DFT results

| formula | space group | functional | remark | mixing energy relative to ScMnSi and ScMnGe in the Pnma structure [meV/atom] |
|---|---|---|---|---|
| Sc2Mn2SiGe | Pmn21 | HISS | not the ground state; doubtful: it includes the strain energy of another functional's geometry | -3.106 |